germanium diffusion along the Σ5 (310)[001] symmetric tilt grain boundary in fcc rhodium / r2SCAN (remark: this method missed its lab check; may depend on the cell's width) / Ge interstitial/interstitialcy migration energy, [001] direction 1.41 eV / Ge interstitial/interstitialcy migration energy, [1-30] direction 1.35 eV